Computed values

DFT (r2SCAN) gives a film with its surfaces parallel to the (001) planes of GeHfNb2 (about 8 Å thick (on the ordered crystal's own axes), with Ta for the outermost Nb) a DOS within ~0.2 eV of E_F of 0.856 states/eV per atom.

r2SCAN+D3(BJ)-ATM gives a sheet of In2S3 in Cmc21 (2 layers) an ionisation energy of 6.9 eV.

PET-OMat-S+D3(BJ) (machine-learned potential) predicts that a neutral Al-on-Ga antisite defect (AlGa) in AlGa2Li3O6 in C2/m (36-atom cell, from the pure elements) has a formation enthalpy of -3.0 eV.

rMS-RPBEl predicts that a neutral La vacancy in LaRuPd2Al4 in R-3m (32-atom cell, from the pure elements) (remark: doubtful: it includes the strain energy of another functional's geometry) has a formation enthalpy of 3.6 eV.

DFT (r2SCAN) gives In2SnTi5(100) in I4/mmm (4.1 Å film) a mean distance to the closest neighbouring atom of 2.822 angstrom, a slab thickness between the outermost nuclei of 2.557 angstrom and a shortest nearest-neighbor distance of 2.723 angstrom.

DFT-PBEsol gives HfN2V in P4/mmm a volume of 10 Å^3/atom.

MACE-MPA-0 (machine-learned potential) gives ordered InP0.5Sb0.5 in Amm2 (remark: doubtful) a ΔH_f of 0.0 eV/atom.

r2SCAN+D3(BJ)-ATM predicts that LaN2OTa(010) in P2_1/m (5.8 Å film) has an electron affinity (EA) of 1.7 eV.

MACE-MPA-0 (machine-learned potential) predicts that FeTi4 in I4/m has a ΔH_f of -0.1 eV/atom.

hybrid DFT (HSE06) gives Nb5Sn(100) in Cmmm (6.9 Å film) (remark: doubtful: it includes the strain energy of another functional's geometry) a surface energy σ of 2.3 J m⁻².

DFT-PBEsol predicts that a neutral O vacancy (site 4 of 4) in Gd2Si2O7 in P21/c (44-atom cell, from the pure elements) has a formation enthalpy of 5.9 eV.

DFT (r2SCAN) gives ordered Y2Si1.5Ge1.5 in Cm a DOS within ~0.4 eV of E_F of 0.321 states/eV per atom and a mixing energy relative to Y2Ge3 and Y2Si3 in the Immm structure of 0.732 meV atom⁻¹.

DFT (r2SCAN) predicts that N substituting for S in Cu2GeS2Te in Imm2 (1 in 10) has a lattice parameter a of 3.874 angstrom, a lattice parameter b of 11.37 angstrom, a unit-cell parameter c of 5.515 angstrom, an average bond length at the dopant site (4 nearest neighbors) of 1.918 angstrom and a volumetric strain based on volume per atom of -2.998 %.

HSE03 gives a film with its surfaces parallel to the (001) planes of AuCu8Ni2 (about 11 Å thick (on the ordered crystal's own axes), with Li for the outermost Cu) a theoretical band-gap energy of 0.0 eV.

DFT-PBEsol gives the (010) surface of Ti3Nb in Amm2 (4.7 Å film) an E_vac − E_F of 3.5 eV.

r2SCAN+SOC gives Ag5Pd6Sn in P2/m a DOS within ~0.4 eV of E_F of 0.266 states/eV per atom.

MS-B86bl gives a neutral Cd-on-Ni antisite in Rb2CdNiF6 in Fm-3m (40-atom cell) (remark: not the ground state) a theoretical largest gap near E_F of 2.564 eV and a theoretical E_LUMO − E_HOMO of 2.564 eV.

DFT-PBEsol predicts that Cr2MnSe4 in Fd-3m has a largest single-site spin moment (m_max) of 3.969 μB.

HISS predicts that a sheet of HfSeTe in Cm (2 layers) has a theoretical band-gap energy of 0.6 eV.

DFT (r2SCAN) predicts that trinickel phosphide(001) in Cmcm (9.9 Å film) has a DOS within ~0.2 eV of E_F of 0.584 states/eV per atom.

SevenNet-0 (machine-learned potential) predicts that As substituting for S (AsS) (next to 2 Mo and 1 W) in a sheet of ordered W0.5Mo0.5SSe (1 in 12) has an energy of substitution of 1.1 eV.

hybrid DFT (HSE06) gives a neutral Cu vacancy (VCu) in CuPZr4 in P4/mcc (24-atom cell, from the pure elements) (remark: doubtful: it includes the strain energy of another functional's geometry) a formation enthalpy of 1.2 eV.

BLYP gives Ir5Rh(110) in Amm2 (6.9 Å film) an E_vac − E_F of 4.4 eV.

optB88-vdW gives a neutral Cr vacancy in CrAl in Fd-3m (32-atom cell) (remark: doubtful: the moment doesn't fit the electron count, so bands are partly filled on this k-mesh) a total magnetization of the cell of 4.272 μB and a largest single-site spin moment (m_max) of 2.275 μB.